Computed values

crystal; system; theory; remark; initial-state indium 1s core-electron binding energy minus its mean value in the film without defects [eV]; defect-induced initial-state shift in the In 1s binding energy of the same atom [eV]
amorphous mixed oxide of indium, gallium and zinc in the atomic proportions 1:1:2; "In atom (bonded to 5 O; 3.56 Å from the defect) at interstitial H (charge -1; as a hydroxyl; nearest metals Zn at 2.2 Å, In at 2.4 Å, Zn at 2.4 Å, Zn at 2.7 Å and Zn at 3.0 Å)"; r2SCAN; "not checked against measurements; a learned potential made the glass; it may ionize in a larger cell; metals trap two of the electrons, and in HSE06 such forms are almost never as stable as charge +1; without the cell's charged background, about 0.2 eV higher per unit of positive charge; with the core hole its sign may differ"; 0.00; 0.05
amorphous In-Ga-O with In:Ga = 2:1; "In atom (bonded to 5 O; to 6 O without the defect; 2.33 Å from the defect) at an O vacancy (charge +2; the missing O was bonded to 1 In and 2 Ga; nearest metals Ga at 2.1 Å, Ga at 2.2 Å, In at 2.3 Å, Ga at 3.2 Å and In at 3.5 Å)"; r2SCAN; "not checked against measurements; a learned potential made the glass; without the cell's charged background, about 0.2 eV higher per unit of positive charge; with the core hole its sign may differ"; 0.11; 0.34
amorphous In-Zn oxide (In:Zn = 2:1); "In atom (bonded to 6 O; 3.67 Å from the defect) at an O vacancy with one H 3.3 Å away (charge -1; as H on metal; the missing O was bonded to 3 In and 1 Zn; the metals nearest to the vacant site are In at 1.8 Å, In at 1.9 Å, In at 2.0 Å, In at 3.4 Å and In at 3.5 Å)"; r2SCAN; "not checked against measurements; a learned potential made the glass; metals trap two of the electrons, and in HSE06 such forms are almost never as stable as charge +1; without the cell's charged background, about 0.2 eV higher per unit of positive charge; with the core hole its sign may differ"; 0.34; -0.12
amorphous In-Ga oxide (In:Ga = 1:1); "In atom (bonded to 5 O; 3.09 Å from the defect) at interstitial H (charge +1; as a hydroxyl; nearest metals In at 2.5 Å, Ga at 2.7 Å, In at 2.7 Å, In at 2.8 Å and Ga at 2.9 Å)"; r2SCAN; "not checked against measurements; a learned potential made the glass; without the cell's charged background, about 0.2 eV higher per unit of positive charge; with the core hole its sign may differ"; 0.40; 0.03
amorphous mixed oxide of indium, gallium and zinc in the atomic proportions 2:3:1; "In atom (with a share of the trapped electrons; neighbours O at 2.12, 2.18, 2.25 and 2.54 Å; nearest metal Zn at 3.33 Å; 2.82 Å from the defect) at interstitial H (charge -1; as a hydroxyl; nearest metals Ga at 2.3 Å, In at 2.7 Å, In at 2.8 Å, In at 3.1 Å and Ga at 3.2 Å)"; r2SCAN; "not checked against measurements; a learned potential made the glass; it may ionize in a larger cell; metals trap two of the electrons, and in HSE06 such forms are almost never as stable as charge +1; without the cell's charged background, about 0.2 eV higher per unit of positive charge; with the core hole its sign may differ"; 0.11; -0.26
amorphous In-Zn oxide (In:Zn = 1:3); "In atom (bonded to 6 O; 3.59 Å from the defect) at interstitial H (charge -1; as H on metal; nearest metals Zn at 1.6 Å, In at 1.9 Å, Zn at 2.4 Å, Zn at 3.1 Å and Zn at 3.4 Å)"; r2SCAN; "not checked against measurements; a learned potential made the glass; usually not the lowest form at this charge; without the cell's charged background, about 0.2 eV higher per unit of positive charge; with the core hole its sign may differ"; 0.38; 0.07
amorphous mixed oxide of indium, gallium and zinc in the atomic proportions 2:1:3; "In atom (bonded to 6 O; to 5 O without the defect; 3.64 Å from the defect) at interstitial H (charge -1; as H on metal; nearest metals Zn at 1.7 Å, Zn at 1.9 Å, Zn at 2.5 Å, Zn at 2.8 Å and Zn at 3.1 Å)"; r2SCAN; "not checked against measurements; a learned potential made the glass; usually not the lowest form at this charge; includes a lasting rearrangement of the glass; without the cell's charged background, about 0.2 eV higher per unit of positive charge; with the core hole its sign may differ"; -0.21; -0.11
amorphous mixed oxide of indium, gallium and zinc in the atomic proportions 1:4:1; "In atom (bonded to 5 O; 3.27 Å from the defect) at an O vacancy holding one H (charge -1; as H on metal; the missing O was bonded to 3 Ga; nearest metals Ga at 1.6 Å, Ga at 1.7 Å, Ga at 2.1 Å, Ga at 3.4 Å and Ga at 3.5 Å)"; r2SCAN; "not checked against measurements; a learned potential made the glass; metals trap two of the electrons, and in HSE06 such forms are almost never as stable as charge +1; without the cell's charged background, about 0.2 eV higher per unit of positive charge; with the core hole its sign may differ"; 0.13; 0.09